Calculated properties

wurtzite ZnO [P63mc], Ni on Zn's site, net spin 3 μB at charge +1 and 2 μB at charge 0; HISS (remark: this method missed its lab check); (0/+) donor level above the valence band 1.14 eV; (0/+) donor level below the conduction band 2.32 eV [experiment: ZnO (P63mc): defect level below the conduction band 0.036 eV (single crystal, for Ni, donor, Ni 7.0e17 cm-3, Hall effect vs temperature)]
silicon atom replacing sulfur in a free-standing GaS monolayer; rev-vdW-DF2 (remark: such values missed their lab check); (-/0) acceptor level above the valence band 1.75 eV; (-/0) acceptor level below the conduction band 0.67 eV; absolute (0/-1) transition level (vacuum level = 0) -4.69 eV; (2-/-) double acceptor level above the valence band 2.55 eV; (2-/-) double acceptor level below the conduction band -0.12 eV; absolute (-1/-2) transition level (vacuum level = 0) -3.89 eV
hafnium dioxide (HfO₂) [#137], rhodium-on-hafnium substitution (RhHf); HSE06 (remark: less sure for a partly filled d or f shell; the host's gap may be too narrow); (0/2+) transition level above the valence band 1.73 eV; (0/2+) transition level below the conduction band 4.61 eV; (-/0) acceptor level above the valence band 2.53 eV; (-/0) acceptor level below the conduction band 3.81 eV; (2-/-) double acceptor level above the valence band 3.29 eV; (2-/-) double acceptor level below the conduction band 3.05 eV
hexagonal lanthanum(III) oxide [#164], nitrogen-on-oxygen substitution (NO), net spin 1 μB at charge +4 and 2 μB at charge +3, in a metastable form at charge +4; HSE06 (remark: may be a broken-symmetry spin state; one charge is never the lowest (negative U); the host itself traps this carrier about as well); (3+/4+) transition level above the valence band 0.18 eV; (3+/4+) transition level below the conduction band 5.06 eV
Al₄Sb₃As [#215], iridium-on-aluminum substitution (IrAl), an ordered alloy; G0W0 from r2SCAN + r2SCAN+rVV10 relaxation energies (remark: spin-orbit coupling matters here, and is left out; less sure for a partly filled d or f shell; a charge may not be stable; a lower state may be missing; not converged with the cell's size; not checked against measurements); (+/2+) double donor level above the valence band 0.08 eV
MgZnO₂ [#26], antimony-on-zinc substitution (SbZn), an ordered alloy; HSE06 (remark: the host's gap may be too narrow); (+/3+) transition level above the valence band 1.91 eV; (+/3+) transition level below the conduction band 1.95 eV
zinc-blende BP [F-43m], Rh on B's site; G0W0 from r2SCAN + r2SCAN relaxation energies (remark: less sure for a partly filled d or f shell; not converged with the cell's size; not checked against measurements); (+/2+) double donor level above the valence band 0.24 eV; (0/+) donor level above the valence band 1.02 eV
zinc monoselenide (ZnSe), platinum interstitial defect (Ptᵢ); G0W0 from r2SCAN + r2SCAN relaxation energies (remark: a lower state may be missing; spin-orbit coupling matters here, and is left out; less sure for a partly filled d or f shell; the host's gap may be too narrow; not converged with the cell's size; not checked against measurements); (0/+) donor level above the valence band 0.80 eV
fluorite calcium difluoride, chlorine interstitial defect (Clᵢ); r2SCAN with HSE06 band edges (remark: a lower state may be missing; the guest may have taken a host atom's site; an unsure finite-size correction; the carriers may be the host's own; a charge may not be stable; the host's gap may be too narrow); (+/3+) transition level above the valence band 0.99 eV; (+/3+) transition level below the conduction band 8.45 eV
rhombohedral yttrium oxide fluoride [#166], cadmium-on-yttrium substitution (CdY); HSE06 (remark: the carriers may be the host's own; a charge may not be stable; the host's gap may be too narrow; not checked against measurements); (3-/-) transition level above the valence band 6.17 eV; (3-/-) transition level below the conduction band 0.47 eV
cubic Y2O3 [Ia-3], vanadium (V, which isn't a vacancy) on Y's site, on the Y site with 6 O neighbours at a mean 2.28 Å, net spin 1 μB at charge +1 and 2 μB at charge 0; HISS (remark: this method missed its lab check); (0/+) donor level above the valence band 2.73 eV; (0/+) donor level below the conduction band 3.69 eV
Mg₃CdTe₄ [#215], platinum-on-magnesium substitution (PtMg), an ordered alloy; G0W0 from r2SCAN + r2SCAN+rVV10 relaxation energies (remark: spin-orbit coupling matters here, and is left out; less sure for a partly filled d or f shell; a charge may not be stable; the host's gap may be too narrow; not converged with the cell's size; not checked against measurements); (+/2+) double donor level above the valence band 0.21 eV; (2-/-) double acceptor level above the valence band 2.93 eV
cristobalite-like germanium(IV) selenide [#122], titanium interstitial defect (Tiᵢ); HSE06 (remark: a lower state may be missing; less sure for a partly filled d or f shell; a charge may not be stable; the host's gap may be too narrow; this method missed its lab check); (2+/3+) triple donor level above the valence band 0.13 eV; (2+/3+) triple donor level below the conduction band 2.31 eV
elemental silicon (Si), nickel interstitial defect neighboring sulfur on a lattice site (Niᵢ–S(Si)), in its lowest form at each charge; HSE06; (+/2+) double donor level above the valence band 0.47 eV; linear pressure coefficient of ε(+2/+1) − E_VBM -1 meV/GPa; pressure coefficient of the depth of the (+2/+1) charge transition level below the conduction band edge -17 meV/GPa
substitutional V on the Mo site in freestanding monolayer 2H-MoTe₂; dielectric-dependent range-separated hybrid r2SCAN (remark: a charge is only barely stable; such values missed their lab check); (0/+) donor level above the valence band 0.15 eV; (0/+) donor level below the conduction band 1.76 eV; absolute (+1/0) transition level (vacuum level = 0) -5.25 eV
zircon-type hafnium(IV) silicate, oxygen vacancy neighboring an yttrium-on-hafnium substitution (VO–YHf), in its lowest form at each charge; HSE06 (remark: not checked against measurements); (-/+) transition level above the valence band 3.67 eV; linear pressure coefficient of ε(+1/-1) − E_VBM -11 meV/GPa; pressure coefficient of the depth of the (+1/-1) charge transition level below the conduction band edge 36 meV/GPa